Computed values

DFT (r2SCAN) gives an O atom (bonded to 1 In and 2 Zn; 3.20 Å from the defect) at interstitial H (charge -1; as a hydroxyl; nearest metals Ga at 2.4 Å, Ga at 2.5 Å, In at 2.6 Å, In at 2.7 Å and Zn at 3.2 Å) in amorphous In-Ga-Zn-O (In:Ga:Zn = 3:1:2) (remark: not checked against measurements; a learned potential made the glass; it may ionize in a larger cell; metals trap two of the electrons, and in HSE06 such forms are almost never as stable as charge +1; without the cell's charged background, about 0.2 eV higher per unit of positive charge; with the core hole its sign may differ) an O 1s XPS binding energy shift (initial-state approximation) referenced to the mean of all O sites in the defect-free film of -0.13 eV and an O 1s binding energy shift without final-state effects, relative to the same atom in the absence of the defect of 0.01 eV. DFT (r2SCAN) predicts that an O atom (bonded to 3 In and 1 Zn; 3.75 Å from the defect) at an O vacancy with one H 2.4 Å away (charge -1; as H on metal; the missing O was bonded to 1 In and 3 Zn; the metals nearest to the vacant site are In at 1.7 Å, Zn at 1.8 Å, Zn at 2.0 Å, Zn at 2.3 Å and In at 3.3 Å) in a-In-Zn-O (cation ratio In:Zn = 1:3) (remark: not checked against measurements; a learned potential made the glass; it may ionize in a larger cell; metals trap two of the electrons, and in HSE06 such forms are almost never as stable as charge +1; without the cell's charged background, about 0.2 eV higher per unit of positive charge; with the core hole its sign may differ) has an O 1s XPS binding energy shift (initial-state approximation) referenced to the mean of all O sites in the defect-free film of -0.47 eV and an O 1s binding energy shift without final-state effects, relative to the same atom in the absence of the defect of -0.11 eV. DFT (r2SCAN) gives an O atom (bonded to 4 Ga; 2.84 Å from the defect) at an O vacancy (charge +2; the missing O was bonded to 3 Ga; nearest metals Ga at 1.7 Å, Ga at 2.4 Å, Ga at 2.7 Å, Ga at 2.9 Å and Ga at 3.2 Å) in a-Ga-Zn-O (cation ratio Ga:Zn = 5:1) (remark: not checked against measurements; a learned potential made the glass; without the cell's charged background, about 0.2 eV higher per unit of positive charge; with the core hole its sign may differ) an O 1s XPS binding energy shift (initial-state approximation) referenced to the mean of all O sites in the defect-free film of 0.40 eV and an O 1s binding energy shift without final-state effects, relative to the same atom in the absence of the defect of 0.44 eV. DFT (r2SCAN) predicts that an O atom (bonded to 2 In and 1 Ga; 3.27 Å from the defect) at interstitial H (charge +1; as a hydroxyl; nearest metals Zn at 2.4 Å, In at 2.7 Å, In at 2.7 Å, In at 2.8 Å and Zn at 2.9 Å) in amorphous In-Ga-Zn-O (In:Ga:Zn = 2:1:2) (remark: not checked against measurements; a learned potential made the glass; without the cell's charged background, about 0.2 eV higher per unit of positive charge; with the core hole its sign may differ) has an O 1s XPS binding energy shift (initial-state approximation) referenced to the mean of all O sites in the defect-free film of -0.31 eV and an O 1s binding energy shift without final-state effects, relative to the same atom in the absence of the defect of -0.14 eV. DFT (r2SCAN) gives an O atom (bonded to 2 Ga and 1 Zn; 3.35 Å from the defect) at interstitial H (charge -1; as a hydroxyl; nearest metals Ga at 2.6 Å, In at 2.7 Å, In at 2.8 Å, In at 3.0 Å and In at 3.4 Å) in amorphous In-Ga-Zn-O (In:Ga:Zn = 3:2:1) (remark: not checked against measurements; a learned potential made the glass; it may ionize in a larger cell; metals trap two of the electrons, and in HSE06 such forms are almost never as stable as charge +1; without the cell's charged background, about 0.2 eV higher per unit of positive charge; with the core hole its sign may differ) an O 1s XPS binding energy shift (initial-state approximation) referenced to the mean of all O sites in the defect-free film of -0.04 eV and an O 1s binding energy shift without final-state effects, relative to the same atom in the absence of the defect of -0.01 eV. DFT (r2SCAN) gives an O atom (bonded to 2 Ga and 1 Zn; 2.52 Å from the defect) at an O vacancy (charge +2; the missing O was bonded to 1 Ga and 2 Zn; nearest metals Zn at 2.1 Å, Zn at 2.1 Å, Ga at 2.5 Å, Zn at 2.9 Å and Zn at 3.3 Å) in a-Ga-Zn-O (cation ratio Ga:Zn = 1:2) (remark: not checked against measurements; a learned potential made the glass; includes a lasting rearrangement of the glass; without the cell's charged background, about 0.2 eV higher per unit of positive charge; with the core hole its sign may differ) an O 1s XPS binding energy shift (initial-state approximation) referenced to the mean of all O sites in the defect-free film of 0.62 eV and an O 1s binding energy shift without final-state effects, relative to the same atom in the absence of the defect of 0.82 eV. DFT (r2SCAN) predicts that an O atom (bonded to 3 Ga; 3.64 Å from the defect) at interstitial H (charge +1; as a hydroxyl; nearest metals Zn at 2.3 Å, Ga at 2.4 Å, Zn at 2.5 Å, Ga at 2.7 Å and Ga at 3.2 Å) in amorphous Ga-Zn oxide (Ga:Zn = 2:1) (remark: not checked against measurements; a learned potential made the glass; includes a lasting rearrangement of the glass; without the cell's charged background, about 0.2 eV higher per unit of positive charge; with the core hole its sign may differ) has an O 1s XPS binding energy shift (initial-state approximation) referenced to the mean of all O sites in the defect-free film of 0.89 eV and an O 1s binding energy shift without final-state effects, relative to the same atom in the absence of the defect of 0.24 eV. DFT (r2SCAN) gives an O atom (bonded to 2 Ga and 1 Zn; 3.31 Å from the defect) at an O vacancy (charge +2; the missing O was bonded to 2 In and 1 Ga; nearest metals In at 1.7 Å, Ga at 2.1 Å, In at 2.5 Å, Ga at 2.8 Å and Zn at 3.0 Å) in amorphous In-Ga-Zn oxide (In:Ga:Zn = 2:3:1) (remark: not checked against measurements; a learned potential made the glass; includes a lasting rearrangement of the glass; without the cell's charged background, about 0.2 eV higher per unit of positive charge; with the core hole its sign may differ) an O 1s XPS binding energy shift (initial-state approximation) referenced to the mean of all O sites in the defect-free film of 0.12 eV and an O 1s binding energy shift without final-state effects, relative to the same atom in the absence of the defect of 0.08 eV. DFT (r2SCAN) gives an O atom (bonded to 3 In and 1 Ga; 3.03 Å from the defect) at an O vacancy holding two H (charge +2; as one H on metal and a hydroxyl; the missing O was bonded to 2 Ga and 1 Zn; nearest metals Ga at 1.8 Å, Zn at 1.9 Å, Ga at 2.8 Å, Ga at 3.2 Å and In at 3.5 Å) in amorphous In-Ga-Zn-O (In:Ga:Zn = 10:1:1) (remark: not checked against measurements; a learned potential made the glass; without the cell's charged background, about 0.2 eV higher per unit of positive charge; with the core hole its sign may differ) an O 1s XPS binding energy shift (initial-state approximation) referenced to the mean of all O sites in the defect-free film of 0.09 eV and an O 1s binding energy shift without final-state effects, relative to the same atom in the absence of the defect of 0.04 eV. DFT (r2SCAN) predicts that an O atom (bonded to 2 In and 1 Ga; 3.20 Å from the defect) at an O vacancy (charge +2; the missing O was bonded to 3 In and 1 Ga; nearest metals In at 2.3 Å, Ga at 2.4 Å, In at 2.6 Å, In at 2.8 Å and In at 3.8 Å) in amorphous In-Ga oxide (In:Ga = 1:1) (remark: not checked against measurements; a learned potential made the glass; without the cell's charged background, about 0.2 eV higher per unit of positive charge; with the core hole its sign may differ) has an O 1s XPS binding energy shift (initial-state approximation) referenced to the mean of all O sites in the defect-free film of 0.19 eV and an O 1s binding energy shift without final-state effects, relative to the same atom in the absence of the defect of 0.14 eV. DFT (r2SCAN) predicts that an O atom (bonded to 4 In; to 3 In without the defect; 2.74 Å from the defect) at an O vacancy holding two H (charge 0; as two H on metals; the missing O was bonded to 1 In and 2 Zn; nearest metals Zn at 1.9 Å, In at 2.1 Å, Zn at 2.1 Å, Zn at 2.8 Å and Zn at 3.0 Å) in amorphous In-Ga-Zn-O (In:Ga:Zn = 5:1:6) (remark: not checked against measurements; a learned potential made the glass; includes a lasting rearrangement of the glass; with the core hole its sign may differ) has an O 1s XPS binding energy shift (initial-state approximation) referenced to the mean of all O sites in the defect-free film of -0.49 eV and an O 1s binding energy shift without final-state effects, relative to the same atom in the absence of the defect of -0.15 eV. DFT (r2SCAN) predicts that an O atom (bonded to 3 In and 1 Zn; 3.02 Å from the defect) at an O vacancy holding one H (charge -1; as H on metal; the missing O was bonded to 3 In; nearest metals In at 1.8 Å, In at 2.1 Å, In at 2.4 Å, In at 3.4 Å and In at 3.6 Å) in a-In-Zn-O (cation ratio In:Zn = 5:1) (remark: not checked against measurements; a learned potential made the glass; it may ionize in a larger cell; metals trap two of the electrons, and in HSE06 such forms are almost never as stable as charge +1; without the cell's charged background, about 0.2 eV higher per unit of positive charge; with the core hole its sign may differ) has an O 1s XPS binding energy shift (initial-state approximation) referenced to the mean of all O sites in the defect-free film of 0.08 eV and an O 1s binding energy shift without final-state effects, relative to the same atom in the absence of the defect of 0.07 eV. DFT (r2SCAN) predicts that an O atom (bonded to 3 Ga; 2.77 Å from the defect) at interstitial H (charge +1; as a hydroxyl; nearest metals Ga at 2.3 Å, Ga at 2.5 Å, Ga at 2.5 Å, Ga at 2.7 Å and Ga at 3.2 Å) in a-In-Ga-O (cation ratio In:Ga = 1:5) (remark: not checked against measurements; a learned potential made the glass; without the cell's charged background, about 0.2 eV higher per unit of positive charge; with the core hole its sign may differ) has an O 1s XPS binding energy shift (initial-state approximation) referenced to the mean of all O sites in the defect-free film of -0.01 eV and an O 1s binding energy shift without final-state effects, relative to the same atom in the absence of the defect of 0.21 eV. DFT (r2SCAN) predicts that an O atom (bonded to 2 In and 2 Zn; 3.79 Å from the defect) at interstitial H (charge -1; as a hydroxyl; nearest metals Ga at 2.5 Å, Zn at 2.6 Å, Zn at 2.6 Å, Zn at 2.9 Å and Ga at 2.9 Å) in amorphous In-Ga-Zn-O (In:Ga:Zn = 1:1:4) (remark: not checked against measurements; a learned potential made the glass; it may ionize in a larger cell; metals trap two of the electrons, and in HSE06 such forms are almost never as stable as charge +1; without the cell's charged background, about 0.2 eV higher per unit of positive charge; with the core hole its sign may differ) has an O 1s XPS binding energy shift (initial-state approximation) referenced to the mean of all O sites in the defect-free film of 0.13 eV and an O 1s binding energy shift without final-state effects, relative to the same atom in the absence of the defect of 0.02 eV. DFT (r2SCAN) gives an O atom (bonded to 2 Ga and 1 Zn; to 1 In, 2 Ga and 1 Zn without the defect; 3.91 Å from the defect) at interstitial H (charge -1; as a hydroxyl; nearest metals Zn at 2.6 Å, Zn at 2.6 Å, In at 2.6 Å, In at 2.8 Å and In at 2.8 Å) in amorphous In-Ga-Zn-O (In:Ga:Zn = 2:1:3) (remark: not checked against measurements; a learned potential made the glass; it may ionize in a larger cell; metals trap two of the electrons, and in HSE06 such forms are almost never as stable as charge +1; includes a lasting rearrangement of the glass; without the cell's charged background, about 0.2 eV higher per unit of positive charge; with the core hole its sign may differ) an O 1s XPS binding energy shift (initial-state approximation) referenced to the mean of all O sites in the defect-free film of 0.11 eV and an O 1s binding energy shift without final-state effects, relative to the same atom in the absence of the defect of -0.29 eV. DFT (r2SCAN) predicts that an O atom (bonded to 2 Ga and 1 Zn; 2.50 Å from the defect) at interstitial H (charge +1; as a hydroxyl; nearest metals Ga at 2.3 Å, Zn at 2.4 Å, Zn at 2.5 Å, Ga at 2.7 Å and Ga at 2.8 Å) in amorphous Ga-Zn oxide (Ga:Zn = 1:1) (remark: not checked against measurements; a learned potential made the glass; without the cell's charged background, about 0.2 eV higher per unit of positive charge; with the core hole its sign may differ) has an O 1s XPS binding energy shift (initial-state approximation) referenced to the mean of all O sites in the defect-free film of -0.08 eV and an O 1s binding energy shift without final-state effects, relative to the same atom in the absence of the defect of 0.15 eV. DFT (r2SCAN) predicts that an O atom (bonded to 4 Zn; 3.10 Å from the defect) at interstitial H (charge -1; as a hydroxyl; nearest metals Zn at 2.3 Å, In at 2.4 Å, Zn at 2.5 Å, Zn at 2.6 Å and In at 3.1 Å) in amorphous In-Zn oxide (In:Zn = 1:2) (remark: not checked against measurements; a learned potential made the glass; it may ionize in a larger cell; metals trap two of the electrons, and in HSE06 such forms are almost never as stable as charge +1; includes a lasting rearrangement of the glass; without the cell's charged background, about 0.2 eV higher per unit of positive charge; with the core hole its sign may differ) has an O 1s XPS binding energy shift (initial-state approximation) referenced to the mean of all O sites in the defect-free film of 0.15 eV and an O 1s binding energy shift without final-state effects, relative to the same atom in the absence of the defect of 0.00 eV. DFT (r2SCAN) gives an O atom (bonded to 2 In and 1 Ga; 3.21 Å from the defect) at an O vacancy with one H 3.9 Å away (charge -1; as H on metal; the missing O was bonded to 2 Ga and 1 Zn; the metals nearest to the vacant site are Ga at 1.3 Å, Ga at 2.1 Å, In at 2.1 Å, Ga at 3.3 Å and Ga at 3.4 Å) in amorphous In-Ga-Zn-O (In:Ga:Zn = 1:2:1) (remark: not checked against measurements; a learned potential made the glass; metals trap two of the electrons, and in HSE06 such forms are almost never as stable as charge +1; without the cell's charged background, about 0.2 eV higher per unit of positive charge; with the core hole its sign may differ) an O 1s XPS binding energy shift (initial-state approximation) referenced to the mean of all O sites in the defect-free film of -0.41 eV and an O 1s binding energy shift without final-state effects, relative to the same atom in the absence of the defect of -0.03 eV. DFT (r2SCAN) predicts that an O atom (bonded to 1 In and 2 Ga; 2.68 Å from the defect) at an O vacancy (charge 0; the missing O was bonded to 3 Ga; nearest metals Ga at 1.5 Å, Ga at 1.6 Å, Ga at 2.6 Å, Ga at 3.5 Å and Zn at 3.5 Å) in amorphous In-Ga-Zn-O (In:Ga:Zn = 1:4:1) (remark: not checked against measurements; a learned potential made the glass; with the core hole its sign may differ) has an O 1s XPS binding energy shift (initial-state approximation) referenced to the mean of all O sites in the defect-free film of -0.06 eV and an O 1s binding energy shift without final-state effects, relative to the same atom in the absence of the defect of -0.07 eV. DFT (r2SCAN) gives an O atom (bonded to 2 In and 1 Zn; to 2 In and 2 Zn without the defect; 2.89 Å from the defect) at an O vacancy holding two H (charge 0; as two H on metals; the missing O was bonded to 2 In and 2 Zn; nearest metals In at 2.1 Å, Zn at 2.3 Å, In at 2.4 Å, Zn at 2.6 Å and Zn at 3.7 Å) in amorphous In-Ga-Zn-O (In:Ga:Zn = 5:1:3) (remark: not checked against measurements; a learned potential made the glass; with the core hole its sign may differ) an O 1s XPS binding energy shift (initial-state approximation) referenced to the mean of all O sites in the defect-free film of -0.27 eV and an O 1s binding energy shift without final-state effects, relative to the same atom in the absence of the defect of -0.20 eV. DFT (r2SCAN) predicts that an O atom (bonded to 1 In and 3 Zn; 2.96 Å from the defect) at an O vacancy (charge 0; the missing O was bonded to 2 In and 2 Zn; nearest metals In at 1.7 Å, Zn at 1.9 Å, Zn at 2.1 Å, In at 2.9 Å and Zn at 3.2 Å) in a-In-Zn-O (cation ratio In:Zn = 1:5) (remark: not checked against measurements; a learned potential made the glass; it may ionize in a larger cell; with the core hole its sign may differ) has an O 1s XPS binding energy shift (initial-state approximation) referenced to the mean of all O sites in the defect-free film of 0.57 eV and an O 1s binding energy shift without final-state effects, relative to the same atom in the absence of the defect of 0.00 eV. DFT (r2SCAN) predicts that an O atom (bonded to 2 In, 1 Ga and 1 Zn; to 1 In, 1 Ga and 1 Zn without the defect; 3.96 Å from the defect) at interstitial H (charge +1; as a hydroxyl; nearest metals Ga at 2.3 Å, Ga at 2.6 Å, In at 2.7 Å, Zn at 3.2 Å and In at 3.2 Å) in amorphous In-Ga-Zn-O (In:Ga:Zn = 4:1:1) (remark: not checked against measurements; a learned potential made the glass; without the cell's charged background, about 0.2 eV higher per unit of positive charge; with the core hole its sign may differ) has an O 1s XPS binding energy shift (initial-state approximation) referenced to the mean of all O sites in the defect-free film of -0.24 eV and an O 1s binding energy shift without final-state effects, relative to the same atom in the absence of the defect of 0.20 eV. DFT (r2SCAN) predicts that an O atom (bonded to 2 In and 1 Ga; 3.99 Å from the defect) at an O vacancy holding one H (charge -1; as H on metal; the missing O was bonded to 1 In, 1 Ga and 1 Zn; nearest metals Ga at 1.5 Å, In at 1.8 Å, Zn at 2.1 Å, In at 3.6 Å and In at 3.6 Å) in amorphous In-Ga-Zn oxide (In:Ga:Zn = 2:1:1) (remark: not checked against measurements; a learned potential made the glass; it may ionize in a larger cell; metals trap two of the electrons, and in HSE06 such forms are almost never as stable as charge +1; without the cell's charged background, about 0.2 eV higher per unit of positive charge; with the core hole its sign may differ) has an O 1s XPS binding energy shift (initial-state approximation) referenced to the mean of all O sites in the defect-free film of -0.60 eV and an O 1s binding energy shift without final-state effects, relative to the same atom in the absence of the defect of -0.07 eV. DFT (r2SCAN) gives an O atom (bonded to 1 In and 2 Zn; 2.75 Å from the defect) at interstitial H (charge +1; as a hydroxyl; nearest metals Zn at 2.3 Å, Zn at 2.3 Å, Zn at 2.6 Å, In at 2.6 Å and In at 2.8 Å) in amorphous In-Zn oxide (In:Zn = 1:1) (remark: not checked against measurements; a learned potential made the glass; without the cell's charged background, about 0.2 eV higher per unit of positive charge; with the core hole its sign may differ) an O 1s XPS binding energy shift (initial-state approximation) referenced to the mean of all O sites in the defect-free film of -0.08 eV and an O 1s binding energy shift without final-state effects, relative to the same atom in the absence of the defect of -0.17 eV.